First-principles data

When SiSSe (space group Ima2) is calculated with GLLB-SC, the computed smallest direct gap is 4.653 eV.

When Ga2AlP3 (space group I-4m2) (+1.5% biaxial strain in the (001) plane) is calculated with r2SCAN, the energy relative to the unstrained cell is 3.773 meV/atom and the mean in-plane stress, positive in tension is 2.075 GPa.

We ran PBEsol on Sc6Sb2PS3 (space group C2/m) and found that its volume is 19.6 Å³/atom.

When YNi2Zn3 (space group P6/mmm) is calculated with PBEsol, the phonon-limited resistivity at 300 K is 12.1 μΩ cm.

We ran r2SCAN+D3(BJ) on LuFrO$_2$ (space group P6$_3$/mmc) and found that its energy of formation is -2.81 eV/atom.

We ran PBEsol on Ga$_2$SrO$_4$ (space group C2) (constrained to the SrAl$_2$O$_4$ lattice) (remark: without LO-TO splitting) and found that its top optical phonon is 775 cm-1.

When Bi$_2$MgCaRb$_2$ (space group P$\bar{4}$m2) is calculated with PBEsol, the hole mass (harmonic mean over directions) is 0.682 m_e, the shear modulus (Hill average) is 10.78 GPa, the Young's modulus (Hill average) is 27.16 GPa, the elastic constant C11 is 39.60 GPa and the elastic constant C12 is 8.35 GPa.

When zinc blende InN (uniaxially strained by +1.2% along [111]) is calculated with HSE06, the computed smallest direct gap is 0.435 eV. Experiment gives unstrained InN (zincblende, F-43m) a band gap of 0.61 eV (direct).